Calculated properties

formula; method; remark; minimum energy thermochemically required for the reaction at 0 K [eV]
polar dissociation of an isolated Al(CF3)Cl2 molecule to AlCl2⁺ and CF3⁻ by electron impact; r2SCAN-D4//ωB97X-D3(BJ); not checked against measurements; 9.43
the gas-phase dissociative electron attachment e⁻ + Zn(OtBu)2 → Zn(OtBu)⁻ + OtBu; PBE0-D3(BJ)//ωB97X-D3(BJ); not checked against measurements; 1.91
the gas-phase ion-pair formation e⁻ + InMe(OMe)2 → InMe(OMe)⁺ + OCH3⁻ + e⁻; B2GP-PLYP-D3(BJ)//ωB97X-D3(BJ); not checked against measurements; 8.12
gas-phase dissociative ionization e⁻ + GaCl2(NHtBu) → GaCl2 + NHtBu⁺ (rearranged) + 2 e⁻; ωB97M-V//ωB97X-D3(BJ); not checked against measurements; 8.36
the gas-phase dissociative ionization e⁻ + CH2ClI → CH2Cl + I⁺ + 2 e⁻; PBE0-D3(BJ)//ωB97X-D3(BJ); -; 12.42
gas-phase negative ion formation via e⁻ + CF2I2 → CF2I⁻ + I; CCSD(T)//ωB97X-D3(BJ); not checked against measurements; -0.51
gas-phase ion-pair formation e⁻ + Si(CH2SiMe3)F3 → SiF3⁻ + CH2SiMe3⁺ (rearranged) + e⁻; r2SCAN-D4//ωB97X-D3(BJ); not checked against measurements; 8.51
gas-phase dissociative ionization e⁻ + RuCpCl → RuCl + Cp⁺ + 2 e⁻; PBE0-D3(BJ)//ωB97X-D3(BJ); not checked against measurements; 12.52